monoclinic Ag4Br5F2 (space group #12) | r2SCAN+rVV10 | plasma frequency 1.73 eV | rms Fermi velocity 2.47 ×10⁵ m/s | resistivity times mean free path 49.4 ×10⁻¹⁶ Ω m² | lowest plasma frequency 0.28 eV | highest plasma frequency 2.84 eV | resistivity times mean free path along best axis 20.4 ×10⁻¹⁶ Ω m²
rhombohedral RbK2UCl6 (space group #146) | r2SCAN+U | mean Bader basin volume (Rb) 28.8 Å³ | mean Bader basin volume (K) 22.0 Å³ | mean Bader basin volume (U) 22.2 Å³ | mean Bader basin volume (Cl) 38.2 Å³